{"formula": "tetragonal TiSn3O5", "sg": "P4mm", "xc": "r2SCAN", "magnetic moment [μB per atom]": 0.00}
{"formula": "rhombohedral LiPt2Ga4", "sg": "R-3m", "xc": "r2SCAN", "magnetic moment [μB per atom]": 0.00}
{"formula": "trigonal Na2Li2Cu3Ge2C6", "sg": "P-3m1", "xc": "PBEsol", "magnetic moment [μB per atom]": 0.00}
{"formula": "Ti4O3N", "sg": "Pm-3m", "xc": "r2SCAN", "magnetic moment [μB per atom]": 0.03}
{"formula": "ScZrN2", "sg": "R-3m", "xc": "r2SCAN", "magnetic moment [μB per atom]": 0.00}
{"formula": "trigonal Mg2Cd4Ge2Te3Se5", "sg": "P3m1", "xc": "r2SCAN", "magnetic moment [μB per atom]": 0.00}
{"formula": "orthorhombic LiSbO2", "sg": "Pbcn", "xc": "r2SCAN+rVV10", "magnetic moment [μB per atom]": 0.00}
{"formula": "CsGaSb4", "sg": "Pnma", "xc": "r2SCAN+rVV10", "magnetic moment [μB per atom]": 0.00}
{"formula": "BeSiN2", "sg": "P-4m2", "xc": "r2SCAN+rVV10", "magnetic moment [μB per atom]": 0.00}
{"formula": "alpha-tin monoselenide", "xc": "HSE06", "magnetic moment [μB per atom]": 0.00}
{"formula": "GeSiSe4", "sg": "I-4", "xc": "HSE06", "magnetic moment [μB per atom]": 0.00}
{"formula": "Zr8Ta3SbO26", "sg": "P1", "xc": "r2SCAN", "magnetic moment [μB per atom]": 0.00}
{"formula": "NaAgCu2O4", "sg": "P-1", "xc": "r2SCAN+U", "magnetic moment [μB per atom]": 0.00}
{"formula": "rhombohedral MgAl2Zr6N9", "sg": "R3m", "xc": "r2SCAN", "magnetic moment [μB per atom]": 0.00}
{"formula": "Zn3InPTe3", "sg": "R3m", "xc": "r2SCAN", "magnetic moment [μB per atom]": 0.00}
{"formula": "trigonal GaAlTeO6", "sg": "P-31c", "xc": "HSE06", "magnetic moment [μB per atom]": 0.00}